First-principles data

We ran PBE0-D3(BJ)//ωB97X-D3(BJ) on the gas-phase dissociative electron attachment e⁻ + Ta(O)Me3 → TaMe3⁻ + O (remark: not checked against measurements; a ground state's spin is unsure) and found that its 0 K thermochemical limit for the reaction is 8.29 eV.
We ran transition-state theory on RPBE//r²SCAN+rVV10 on the ligand transfer F* + AlCl(CH3)2 → CH3* + AlFCl(CH3), which hands CH3 to a top Ga atom (originally bonded to 5 F) on 5-fold site on the GaF₃(01-12) surface (2.01 nm² cell) (remark: r2SCAN+rVV10 missed its lab check on barriers; the products lie above the transition state) and found that its log10(k/s⁻¹) from the adsorbed state at 150 °C is 1.2, its log10(k/s⁻¹) from the adsorbed state at 250 °C is 3.2 and its log10(k/s⁻¹) from the adsorbed state at 350 °C is 4.5.